Simulation summary

- O at the hcp Ru Σ7 (21-30)[0001] symmetric tilt GB, Γ = 1/0.61 atoms/nm²: DFT (r2SCAN) (remark: this method missed its lab check) segregation energy at the most stable site, relative to an interstitial site in bulk Ru (negative = favorable segregation) -2.05 eV